DFT results

The band of the rock of CH3 bonded to N (the 2nd highest in wavenumber of 3 such; 3 modes per cell) at the reacting site after the step O-H* + HfCp(NMe2)3 → O-Hf(NMe2)3* + CpH on Q³ α-cristobalite SiO2(101) surface (4.9 SiOH nm⁻²) (1.6 nm² surface cell) was studied in PBEsol (remark: such values missed their lab check in r2SCAN+rVV10; the product may have lower forms), where its harmonic wavenumber (intensity-weighted mean) equals 1132 cm-1.